Calculated properties

Crystal; Symmetry; Theory; Net magnetic moment [μB/atom]
TiNi2Cu; Pmmn; r²SCAN+rVV10; 0.00
tetragonal Cu3BSe4; No. 121; r²SCAN; 0.00
monoclinic Ni5(TeO3)4Br2; No. 15; r²SCAN+U+rVV10; 0.00
tetragonal Ag8Mg15HgGa8Te32; No. 82; HSEsol; 0.00
tetragonal Cd4BeTe5; No. 82; r²SCAN; 0.00
tetragonal MgPdZn2; No. 139; r²SCAN; 0.00
hexagonal IrCu72Si23; No. 187; r²SCAN; 0.00
tetragonal BeCdSi2As4; No. 82; HSE; 0.00
trigonal MgHgB4C16N16; No. 164; HSE06+D3; 0.00
NaZnP; P4/nmm; r²SCAN; 0.00
monoclinic Hf4Pt2In5; No. 10; r²SCAN; 0.00
Sn2Te5; C2/m; r²SCAN; 0.00